DFT results

Q: What does r²SCAN+rVV10 give for ordered MgTe$_{0.5}$S$_{0.5}$ (space group I$\bar{4}$2d, No. 122) (300 K)?
A: The κ$_{L}$ along a in a single 100 nm grain is 3.9 W/m-K, the lattice contribution to the thermal conductivity along b within one grain of size 100 nm is 3.9 W/m-K and the κ$_{L}$ ∥ c (within one 100 nm grain) is 3.8 W/m-K.

Task: estimate the r²SCAN+rVV10 result for Mg$_{4}$MnTe$_{4}$Se (space group I$\bar{4}$, No. 82) (300 K).
Answer: κ$_{L}$ along a in a single 100 nm grain 3.4 W/m-K, lattice contribution to the thermal conductivity along b within one grain of size 100 nm 3.4 W/m-K and κ$_{L}$ ∥ c (within one 100 nm grain) 3.2 W/m-K

Task: estimate the DFT (r2SCAN) result for PbAs$_{2}$O$_{6}$ (space group P$\bar{3}$1m, No. 162) (600 K).
Answer: κ$_{L}$ along a in a single 100 nm grain 4.6 W/m-K, lattice contribution to the thermal conductivity along b within one grain of size 100 nm 4.6 W/m-K and κ$_{L}$ ∥ c (within one 100 nm grain) 1.4 W/m-K

Task: estimate the r²SCAN+rVV10 result for 2H-LaBr2 (space group P63/mmc) (at 300 K).
Answer: κ$_{L}$ along a in a single 100 nm grain 4.4 W/m-K, lattice contribution to the thermal conductivity along b within one grain of size 100 nm 4.4 W/m-K and κ$_{L}$ ∥ c (within one 100 nm grain) 0.61 W/m-K